Simulation summary

Compound  Symmetry  System  Method  Remark  Result
a shorted capacitor of wurtzite GaN (0001) between N-ended NbN(111) electrodes  -  8 cation planes thick, rock-salt NbN strained to fit the film, abrupt single-domain model, planes counted from the interface that the polarization points away from  r²SCAN+rVV10  not checked against measurements  out-of-plane polar cation-anion offset in cation plane 1 0.64 Å; out-of-plane polar cation-anion offset in cation plane 2 0.63 Å; out-of-plane polar cation-anion offset in cation plane 3 0.63 Å; out-of-plane polar cation-anion offset in cation plane 4 0.63 Å; out-of-plane polar cation-anion offset in cation plane 5 0.63 Å; out-of-plane polar cation-anion offset in cation plane 6 0.63 Å
Si-alloyed polar Pca2₁ Hf₀.₅Zr₀.₅O₂ with Si on 6.25% of cation sites  -  stress-free, one quasi-random Hf15Zr15Si2O64 cell, uniform polarization reversal through the tetragonal structure  PBEsol  the same calculation in r2SCAN+rVV10 missed its lab check; the tetragonal structure is distorted; real films switch at far lower fields  intrinsic coercive field from the path's steepest slope (forward) 24.0 MV/cm; intrinsic coercive field from the path's steepest slope (backward) 8.9 MV/cm
amorphous indium gallium zinc oxide with an atomic ratio of In:Ga:Zn = 1:2:1  -  O atom (bonded to 1 In and 2 Ga; 3.13 Å from the defect) at interstitial H (charge -1; as H on metal; nearest metals Ga at 1.6 Å, Zn at 2.1 Å, Ga at 2.7 Å, Ga at 3.1 Å and Ga at 3.2 Å)  LAK on r²SCAN geometries  such values missed their lab check; a learned potential made the glass; usually not the lowest form at this charge; includes a lasting rearrangement of the glass  quadrupole coupling C_Q of ¹⁷O 4.43 MHz
amorphous indium gallium zinc oxide with an atomic ratio of In:Ga:Zn = 1:1:2  -  O atom (bonded to 1 In, 1 Ga and 1 Zn; 3.79 Å from the defect) at interstitial H (charge +1; as a hydroxyl; nearest metals In at 2.5 Å, In at 2.6 Å, Zn at 2.7 Å, In at 2.8 Å and Zn at 2.8 Å)  HSE06 on r²SCAN geometries  such values missed their lab check; a learned potential made the glass  quadrupole coupling C_Q of ¹⁷O 5.41 MHz
adsorbate-free Co(0001)  -  surface Co atom (bonded to 9 Co, and to Si and Cl of the adsorbate; 0.1 Å above the adsorbate-free surface's top heavy atom) beside reacted SiHCl3 (split into Cl2Si (on Co), H (on Co) and Cl (on Co)), coverage 1.19 per nm²  RPBE ΔSCF on r²SCAN+rVV10 geometries  its lab check passed, but had no case like this; other products may be lower; about the mean of a spin-split line  core-level Co 2p3/2 binding-energy shift (relative to the substrate's own line) -0.17 eV
gas-phase reaction MoF6 + H2 → MoHF5 + HF  -  -  ωB97M-V//PBE0-D3(BJ)  not checked against measurements  activation enthalpy at 298 K (one step, from separated reactants) 168.8 kJ/mol; Gibbs energy of activation at 298 K and 1 bar (one step, from separated reactants) 199 kJ/mol; Gibbs energy of activation at 500 K and 1 bar (one step, from separated reactants) 221 kJ/mol; Gibbs energy of activation at 700 K and 1 bar (one step, from separated reactants) 244 kJ/mol
bcc W(110)/fcc Cu(111) interface with 7 C atoms/nm²  -  listed from the bottom up, matched at 14:18 surface cells, strained by up to 1.3%, each crystal's close-packed rows turned from the last one's by 6°  PBEsol + spin-orbit coupling + Landauer transport  the same calculation in r2SCAN missed its lab check on sharp joins of pure metals; an idealized interface; a lower structure may exist  specific resistance 1.60 fΩ m²; mean electron reflection probability (incident from the lower W) 50.8 %; mean electron reflection probability (incident from the upper Cu) 66.9 %; Landauer conductance per area 0.3689 ×10¹⁵ S/m²
Ru  P6₃/mmc, #194  bound vacancy–oxygen pair, vacancies in equilibrium, under 1 bar of O2, if no compound forms  r2SCAN  not checked against measurements  log10 of the solubility in O atoms per host atom (100 °C) -23.7; log10 of the solubility in O atoms per host atom (400 °C) -15.1; log10 of the solubility in O atoms per host atom (800 °C) -11.1